rVV10 gives C11H13ClN2O in P-1 (+1.5% uniaxial strain along [100], other dimensions held) (remark: doubtful: the cell isn't fully relaxed) an electron effective mass of 5.00 m₀.

r2SCAN+D3(BJ)-ATM predicts that La2LuSn2 in Immm (on the lattice of La2ScSn2) has a near-Fermi-level density of states (DOS, window half-width ≈ 0.2 eV) of 0.799 states/eV per atom.

r2SCAN meta-GGA gives CuPS3 in P42/mnm (at 2 GPa) a directional harmonic mean hole mass ⟨1/m_h*⟩⁻¹ of 1.328 m₀.

HSE06 hybrid DFT gives Ag2 Ge1 Si1 Te4 in No. 42 (uniaxially strained by -2% along [001]) an a-axis length of 8.321 Å, a b of 9.877 Å, a unit-cell edge length c of 11.94 Å, a density ρ of 5.599 g/cm³, an average distance from each atom to its closest neighbor of 2.630 Å and a shortest Te–X distance (X in the first shell) of 2.491 Å.

MACE-MPA-0 (machine-learned potential) predicts that Cr5 Sn2 V1 in No. 115 has a ΔH_f of 0.2 eV/atom.

r2SCAN meta-GGA gives Ga1 In1 Ta4 in No. 12 (biaxially strained by -1% in the (001) plane) a maximum distance from In to its first-shell neighbors of 2.944 Å and a strain along the (001) plane normal of 1.163 %.

revTPSS gives LuAgSi in P-62m (+1.12% shear strain between [1-100] and [11-20]) a near-Fermi-level density of states (DOS, window half-width ≈ 0.2 eV) of 0.150 states/eV per atom.

BLYP predicts that Ba4 Ni1 O8 Sb1 in No. 65 has a largest local spin magnetic moment μ_spin of 0.852 μB.

AM05 gives Ga1 N3 Sc1 Y1 in No. 44 (constrained to the YScInN3 lattice) a theoretical minimum direct band gap of 1.364 eV.

MS2 predicts that Ir7 Ti1 in No. 225 (remark: doubtful: it includes the strain energy of another functional's geometry) has a ΔH_f of -0.4 eV/atom.

MEAM (force field) gives Co4 Mn1 Ni4 in No. 139 a C44 of 94.77 GPa, a Poisson's ratio ν_H in the Hill approximation of 0.322, a polycrystalline longitudinal sound velocity of 5.875 km/s, a transverse sound velocity v_t of the polycrystalline aggregate of 3.014 km/s and a Debye temperature derived from elastic moduli of 449.9 K.

LAK predicts that As1 Mo3 P2 in No. 155 (R32 configuration, 42% heteroatomic pairs) (remark: doubtful: it includes the strain energy of another functional's geometry) has a total energy with respect to the R32 configuration with 67% unlike-atom pairs of -10.36 meV atom⁻¹.

HSE12 predicts that antimony oxybromide in No. 129 has a theoretical minimum direct band gap of 3.401 eV and a directional harmonic mean hole mass ⟨1/m_h*⟩⁻¹ of 0.721 m₀.

rev-vdW-DF2 predicts that Cu3TaS3Te in R3m (+2% uniaxial strain along [1-100]) (remark: doubtful) has an electron effective mass of 1.15 m₀.

DD-r2SCANH gives hexabromodisilane in No. 148 a theoretical minimum direct band gap of 7.024 eV.

SevenNet-0+D3(BJ) (machine-learned potential) predicts that Ag2 F6 Re1 in No. 164 (remark: doubtful: it relaxed to a cell whose proportions differ from the given one's by over 8%; without LO-TO splitting) has a highest optical phonon frequency at Γ of 566 cm-1.